Calculated properties

* LiCuO in I4/mmm, tetragonal: r²SCAN, on the structure from HSE06, of the electrons alone index of refraction computed with r²SCAN 2.316, optical birefringence from the r2SCAN functional 0.156
* AgCuB2S4 in I-4, tetragonal: r²SCAN, on the structure from r²SCANh, of the electrons alone, at long wavelengths index of refraction computed with r²SCAN 2.729, optical birefringence from the r2SCAN functional 0.101
* Zn2SeS in P6_3mc, hexagonal: r²SCAN, on the structure from r²SCAN, of the electrons alone, at long wavelengths index of refraction computed with r²SCAN 2.424, optical birefringence from the r2SCAN functional 0.007
* AcBC2N2 in P-1, triclinic: r²SCAN, on the structure from r²SCAN, of the electrons alone, at long wavelengths index of refraction computed with r²SCAN 2.787, optical birefringence from the r2SCAN functional 1.531
* RbIn5S8 in C2/m: r²SCAN, on the structure from r²SCANh, of the electrons alone, at long wavelengths index of refraction computed with r²SCAN 2.479, optical birefringence from the r2SCAN functional 0.097
* LiY2CuSe4 in R-3m, rhombohedral: r²SCAN, on the structure from r²SCAN, of the electrons alone index of refraction computed with r²SCAN 2.698, optical birefringence from the r2SCAN functional 0.175
* Y2TaReN6 in C2: r²SCAN, on the structure from r²SCAN, of the electrons alone, at long wavelengths index of refraction computed with r²SCAN 2.552, optical birefringence from the r2SCAN functional 0.151
* lithium boronitride in C2/m, monoclinic: r²SCAN, on the structure from r²SCAN, of the electrons alone index of refraction computed with r²SCAN 1.904, optical birefringence from the r2SCAN functional 0.302
* Pt3BrCl5 in P1, triclinic: r²SCAN, on the structure from r²SCAN+rVV10, of the electrons alone index of refraction computed with r²SCAN 2.344, optical birefringence from the r2SCAN functional 0.576
* YScS3 in Pnma, orthorhombic: r²SCAN, on the structure from HSE06, of the electrons alone, at long wavelengths index of refraction computed with r²SCAN 2.687, optical birefringence from the r2SCAN functional 0.081
* CsInF3 in Fm-3m, cubic: r²SCAN, on the structure from r²SCAN+rVV10, of the electrons alone index of refraction computed with r²SCAN 1.683, optical birefringence from the r2SCAN functional 0.000
* diantimony trisulfide in Pnn2, orthorhombic: r²SCAN, on the structure from r²SCAN+rVV10, of the electrons alone index of refraction computed with r²SCAN 2.876, optical birefringence from the r2SCAN functional 0.551 [observed: Sb2S3 (amorphous): refractive index = 3.148 (at 633 nm, ellipsometry); Sb2S3 (stibnite, Pnma): size of the birefringence = 0.22 (single crystal, at 656 nm, difference of two measured principal indices)]
* Cu2AlBS4 in I-42m: r²SCAN, on the structure from HSE06, of the electrons alone index of refraction computed with r²SCAN 2.586, optical birefringence from the r2SCAN functional 0.124
* CaMg2N2 in P-3m1: r²SCAN, on the structure from HSE06, of the electrons alone, at long wavelengths index of refraction computed with r²SCAN 2.270, optical birefringence from the r2SCAN functional 0.093
* Tl2SiCl6 in Fm-3m, cubic: r²SCAN, on the structure from r²SCAN, of the electrons alone, at long wavelengths index of refraction computed with r²SCAN 1.897, optical birefringence from the r2SCAN functional 0.000
* CuSi2N3 in Cmc21: r²SCAN, on the structure from HSE06, of the electrons alone, at long wavelengths index of refraction computed with r²SCAN 2.295, optical birefringence from the r2SCAN functional 0.022